Computed values

Compound & Symmetry & System & Method & Calculated min. direct gap [eV] \\
\hline
orthorhombic Ag$_2$BiSbSe$_4$ & Imma & (110) surface plane, thickness t = 5.7 Å & HSE12s & 1.761 \\
hexagonal Hf$_2$N$_2$Se & P6$_3$/mmc & (11$\bar{2}$0) surface plane, thickness t = 3.6 Å & HISS & 2.625 \\
scandium indium sulfide ScInS$_2$ & - & film, in (11$\bar{2}$0) orientation,, thickness: approx. 7 Å, indexing: ordered cell, substitution: Se for outermost S & DFT (PBEsol) & 1.222 \\
monoclinic barium calcium uranium oxide Ba$_2$CaUO$_6$ & P2$_1$/c & (010) surface plane, thickness t = 6.1 Å & HSE06 hybrid DFT & 3.388 \\